Compound, Symmetry, Case, Theory, Result
SnGeO2, P4/nmm, +1.5% equibiaxial strain in (001), rev-vdW-DF2, calculated band gap 1.08 eV
PtRu2Nb, Fm-3m, -, PET-MAD-S 1.6 (machine-learned potential), volume 15.0 Å³/atom